Computed values

Task: estimate the binary-encounter-Bethe (BEB) theory on G0W0 levels//ωB97X-D3(BJ) result for gaseous Mn(OAc) (name: (acetato)manganese) (remark: not checked against measurements).
Answer: Maxwellian electron-impact ionization rate coefficient at Te = 2 eV 5.7e-16 m³/s, Maxwellian electron-impact ionization rate coefficient at Te = 3 eV 3.2e-15 m³/s, Maxwellian electron-impact ionization rate coefficient at Te = 5 eV 1.7e-14 m³/s and Maxwellian electron-impact ionization rate coefficient at Te = 10 eV 8e-14 m³/s